Computed values

formula	space group	system	functional	remark	result
Re(0001) with 3.8 Br per nm² on its terrace	-	etch step *ReBr3 + *Br → ReBr4(g) (the Re is an adatom, and takes Br from the terrace), 1.05 nm² cell	rev-vdW-DF2//r2SCAN+rVV10	not checked against measurements; a structure isn't fully relaxed; other bonds change too; the saddle covers only part of the step	ETS − E_intermediate for the reverse step 0.86 eV
α-phase Ga2O3 (space group R-3c) with 3.12% of the Ga atoms replaced by Ge (1.3×10²¹ cm⁻³)	-	periodically doped with neutral impurities, r2SCAN cell parameters from before doping, excluding SOC	LAK on r2SCAN geometries	not checked against measurements	band velocity at the Fermi surface normalized to the undoped band's (corrected for the dopant array's band folding) 1; spectral weight of the unfolded band at the Fermi surface 95 %; relative Ge weight in the band's Fermi-surface states 5.2 %; replaced-atom character of the undoped band at the Fermi surface 1.7 %
m-HfO2	-	Si-for-Hf substitution next to a W-for-Hf substitution, spin magnetic moments of 2 and 1 μB in charge states 0 and -1, respectively, metastable in charge state -1	DD-r2SCAN	the host also self-traps holes; such values missed their lab check	vertical emission energy for radiative hole capture at charge state -1 4.52 eV; vertical optical transition energy for hole ionization at q = 0 6.49 eV
α-cristobalite SiO2(101) surface with 4.9 single silanol groups per nm²	-	band of the Al-O stretch of O bonded to Al and Hf (mixed with the Hf-O stretch of OH bonded to Hf; one mode per cell) at the reacting site after the step Hf-O-H* + AlMe3 → Hf-O-AlMe2* + CH4 (earlier: HfCl4 binds at O-H and loses Cl as HCl, then H2O replaces the grafted group's Cl with OH, releasing HCl (three times)), simulation cell of 1.6 nm²	r2SCAN+rVV10	the product may have lower forms	mean bond length ⟨r⟩ of the stretching bonds 1.800 Å; longitudinal Cartesian force constant between the bonded atoms 11.6 eV/Å²
amorphous Ga-Zn oxide (Ga:Zn = 5:1)	-	O atom (bonded to 3 Ga; 3.02 Å from the defect) at an O vacancy (charge +2; the missing O was bonded to 4 Ga; nearest metals Ga at 2.0 Å, Ga at 2.1 Å, Ga at 2.3 Å, Ga at 2.4 Å and Ga at 3.6 Å)	LAK on r2SCAN geometries	such values missed their lab check; a learned potential made the glass	¹⁷O quadrupole coupling constant (C_Q) 5.38 MHz
a shorted capacitor of wurtzite Ga0.67Sc0.33N (0001) between Ag(111) electrodes	-	8 cation planes thick, ordered alloy with zigzag chains of the rarer cation, fcc Ag strained to fit the film, abrupt single-domain model	r2SCAN+rVV10	this method missed its lab check; includes any change in the interface's bonding	electron barrier change ΔΦn upon polarization switching (away from the electrode minus toward it) 0.79 eV; effective interfacial screening length 0.032 Å
amorphous In-Ga-Zn oxide (In:Ga:Zn = 2:3:1)	-	Ga atom (bonded to 4 O at 1.82 to 1.88 Å) (the higher in coupling of 2 such), defect-free, quenched sample 8	LAK on r2SCAN geometries	such values missed their lab check; a learned potential made the glass	quadrupole interaction constant C_Q of the ⁷¹Ga nucleus 14.6 MHz
initially bare Mo(100), then modified (added N: 10.1 per nm²)	-	recoil ejection of N from the surface, kick along the outward normal to the N atom, which has 5 N-Mo bonds to the surface and is outermost, 0.79 nm² cell at 0 K, one trajectory after a recoil of 7.976 eV	r2SCAN molecular dynamics	-	max. N restoring force 4.49 eV/Å; N rise at F_max 1.24 Å; off-normal flight angle at the point of N escape 62 °; lateral kinetic energy of the N atom as it clears the surface 0.38 eV; slab kinetic energy at the moment of N escape 0.33 eV; max. displacement in the slab as the N gets clear 0.34 Å
gaseous WF5(SMe)	-	name: pentafluoro(methanethiolato)tungsten	binary-encounter-Bethe (BEB) theory on G0W0 levels//ωB97X-D3(BJ)	not checked against measurements	maximum total electron ionization cross section σ_max 16.1 Å²; electron energy at the peak of the ionisation cross section 96 eV
diamond cubic Si	Fd-3m	Al on Si's site next to Sn on Si's site, net spin 1 μB at charge 0 and 0 μB at charge -1	DD-r2SCAN	the pair isn't bound at some charges; such values missed their lab check	vertical PL energy, conduction band electron captured by the defect at q = 0 0.81 eV; vertical optical transition energy for hole ionization at q = 0 0.33 eV
lattice diffusion of Mg in fcc Cu	-	-	r²SCAN	this method missed its lab check	Arrhenius activation energy for diffusion, including any point-defect formation term 1.79 eV
non-crystalline Ga-Zn oxide of metal composition Ga:Zn = 1:5	-	O atom (bonded to 1 Ga and 2 Zn; 3.37 Å from the defect) at an O vacancy (charge +2; the missing O was bonded to 1 Ga and 2 Zn; nearest metals Zn at 2.2 Å, Zn at 2.3 Å, Ga at 2.7 Å, Ga at 3.1 Å and Zn at 3.3 Å)	r²SCAN	not checked against measurements; a learned potential made the glass; includes a lasting rearrangement of the glass; without the cell's charged background, about 0.2 eV higher per unit of positive charge; with the core hole its sign may differ	initial-state O 1s core-level binding energy shift relative to the O average in the defect-free film 0.08 eV; O 1s BE shift (initial state only, same atom, defective minus pristine) 0.18 eV
O interstitial in amorphous In-Zn-O (In:Zn = 5:1)	-	at a site where it rests at charge 0 as a peroxide ion, with O bonded to Zn at 1.98 Å, Zn at 2.05 Å, In at 2.22 Å, and O bonded to Zn at 2.01 Å, In at 2.42 Å, In at 2.44 Å, Fermi level at the conduction band minimum, against ½O2	HSE	a learned potential made the glass; not checked against measurements, and a related check on crystals missed; one site in one model; includes a lasting rearrangement of the glass	ΔEf (charge -2) -0.28 eV
ordered Mg0.125Zn0.875Se	F-43m	N in an interstitial position, atomically ordered alloy	HSE	a lower state may be missing; the host's gap may be too narrow; this method missed its lab check	(+/0) CTL above the VBM 0.62 eV; donor ionization energy (+/0) 1.88 eV; acceptor ionization energy (0/-) 1.68 eV; (0/-) CTL below the CBM 0.81 eV
diffusion of the pair of substitutional Ti and a vacancy on Si sites along the (011) twin boundary in MnP-type NiSi	-	-	r²SCAN	not checked against measurements	Em along [100] 1.59 eV; Em along [01-1] 1.59 eV; minimum migration barrier over directions, relative to the bulk value 0.43 eV; migration barrier in the easiest direction minus the bulk's, plus the segregation energy 0.07 eV
amorphous In-Ga oxide (In:Ga = 2:1)	-	H atom (neighbours Ga at 1.65 Å (which has 4 O), In at 2.18 Å (5 O); nearest O at 2.38 and 2.54 Å) at an O vacancy holding one H (charge +1; as H on metal; the missing O was bonded to 1 In and 2 Ga; nearest metals In at 1.6 Å, Ga at 1.9 Å, Ga at 3.2 Å, In at 3.2 Å and Ga at 3.3 Å)	LAK on r2SCAN geometries	such values missed their lab check, which had only other elements; a learned potential made the glass; includes a lasting rearrangement of the glass	²H quadrupole coupling C_Q (eQV_zz/h) 0.055 MHz; EFG asymmetry parameter η 0.41